Co3Pb5Ge (C2/m) | r²SCAN | magnetic moment: 0.23 μB/atom
Pb3O2Br2 (C2/m) | r²SCAN+rVV10 | magnetic moment: 0.00 μB/atom
La12MgNi6 (Im-3) | r²SCAN | magnetic moment: 0.00 μB/atom
luzonite-type InGa3N4 | r²SCAN | magnetic moment: 0.00 μB/atom
MgF2 (Pbca) | r²SCAN | magnetic moment: 0.00 μB/atom
BaPd3Si (Imma) | r²SCAN+rVV10 | magnetic moment: 0.00 μB/atom
gamma-CuBr | r²SCAN+rVV10 | magnetic moment: 0.00 μB/atom
AsS (Pbcn) | r²SCAN+rVV10 | magnetic moment: 0.00 μB/atom